{"compound": "gas-phase dissociative ionization e⁻ + Cu(nacnac)(CNMe) → Cu(nacnac)⁺ + CNMe + 2 e⁻", "system": "CNMe: methyl isocyanide, nacnac: N,N'-dimethyl-2,4-pentanediiminato", "method": "B2GP-PLYP-D3(BJ)//ωB97X-D3(BJ)", "remark": "not checked against measurements; spin-contaminated", "0 K thermochemical limit for the reaction [eV]": 8.48}
{"compound": "the gas-phase dissociative electron attachment e⁻ + Sn(dmae)2 → Sn(dmae)⁻ (rearranged) + dmae", "system": "dmae: 2-dimethylaminoethoxo", "method": "r²SCAN-D4//ωB97X-D3(BJ)", "remark": "not checked against measurements", "0 K thermochemical limit for the reaction [eV]": 3.24}
{"compound": "gas-phase dissociative ionization e⁻ + CrCp(CO)(NO) → CrCp(CO) + NO⁺ + 2 e⁻", "method": "ωB97M-V//ωB97X-D3(BJ)", "remark": "not checked against measurements; spin-contaminated", "0 K thermochemical limit for the reaction [eV]": 11.11}
{"compound": "electron-impact cracking of Cr(CO)5(NH3) gas to Cr(CO)4(NH3)⁺ + CO + 2e⁻", "method": "ωB97M-V//ωB97X-D3(BJ)", "remark": "not checked against measurements; far from the other functionals; the double hybrid and the other functionals disagree; a ground state's spin is unsure", "0 K thermochemical limit for the reaction [eV]": 7.80}